Simulation summary

TM run on tetragonal FeNi5W2 [I4/mmm] (remark: doubtful: it includes the strain energy of another functional's geometry) finished: energy of mixing from Fe3W and Ni3W in the Pm-3m structure = -50.87 meV/atom